First-principles data

## OH-covered a-SiO2 with 4.1 OH sites per nm², reaction O-H* + O-Ga(OH)2* → (O)2Ga(OH)* + H2O (condensation; following O-H* + GaMe3 → O-GaMe2* + CH4 and then O-GaMe2* + H2O → O-GaMe(OH)* + CH4 and then O-GaMe(OH)* + H2O → O-Ga(OH)2* + CH4; the grafted Ga is bonded to one O and one OH of the surface), 1.45 nm² cell
transition-state theory on HSE06-D3(BJ)//r2SCAN+rVV10 with a ωB97M-V cluster correction results
remark: not checked against measurements; one patch of a glass that a learned potential made; the products lie above the transition state
log₁₀(k/s⁻¹) for barrier crossing at 100 °C: 6.7
log₁₀(k/s⁻¹) for barrier crossing at 200 °C: 7.9
log₁₀(k/s⁻¹) for barrier crossing at 300 °C: 8.7
log₁₀(k/s⁻¹) for barrier crossing at 400 °C: 9.3